With DFT-PBEsol, we obtain for the band of the O-H stretch of hydrogen-bonded OH bonded to Si (one mode per cell) at the reacting site after the step O-H* + Hf(MeCp)2Me(OMe) → O-Hf(MeCp)Me(OMe)* + MeCpH on α-cristobalite SiO2(101) with 4.9 single silanols per nm² (1.6 nm² cell) (remark: not checked against measurements; the product may have lower forms) an infrared band strength per cell for out-of-plane polarisation of 380 km/mol.